Compound; Symmetry; System; Theory; Remark; Work function [eV]
Ti₂NbN₃; I4/mmm, #139; (0 0 1) surface plane, 19.4 Å slab; optB86b-vdW; -; 3.48
MgAl; R-3m, #166; (10-10) surface plane, 3.5 Å slab; DFT-LDA; -; 3.50
TiPtSi₂; Pmn2₁, #31; (1 0 0) surface plane, 5.4 Å slab; DFT (PBE); -; 4.43
CdCuGe; Ima2, #46; (0 1 0) surface plane, 6.3 Å slab; DFT (PBE); -; 4.16
MoCrAl; I4mm, #107; (1 1 0) surface plane, 4.4 Å slab; PW91; doubtful; 4.55
PdNiSi; Amm2, #38; (0 1 0) surface plane, 11.2 Å slab; r2SCAN meta-GGA; -; 4.93
WMoS4; -; V substituting for Mo in a sheet, under +2% of biaxial strain in its plane, 16.7% V; DFT (PBE); -; 5.71
NbWTe4; Pmn21; sheet, 2 layers; PBE+D3(BJ); -; 4.74
WMo; Cmmm, #65; (0 1 0) surface plane, 4.5 Å slab; DFT (PBE); -; 4.50
Nb₃S₄; P6₃/m, #176; (0001) surface plane, 5.0 Å slab; DFT (PBEsol); -; 4.33
LiPd; -; (11-20) slab, ≈10 Å thick, Li → Cd substitution at the outermost Li sites; DFT (PBEsol); -; 4.35
gamma-TiCu; -; (1 1 0) surface plane, 8.8 Å slab; DFT (PBE); -; 4.32
L12 LaPd₃; Pm-3m, #221; (1 1 1) surface plane, 9.6 Å slab; DFT (PBEsol); -; 3.64
Ba₂Si₃Ge; Imm2, #44; (0 1 0) surface plane, 9.4 Å slab; PBE+D3; -; 2.83
MoNbS₄; -; nanosheet; DFT-LDA; -; 6.25
NiAl; -; (001) slab, thickness ≈ 10 Å, indices referred to the ordered cell; DFT (PBE); -; 3.81